| formula | symmetry | system | theory | remark | surface energy per unit area [J m⁻²] |
|---|---|---|---|---|---|
| MoAs$_2$Te$_2$ | R3m, rhombohedral | (01$\bar{1}$2) face | r2SCAN+rVV10 | may be polar | 0.82 |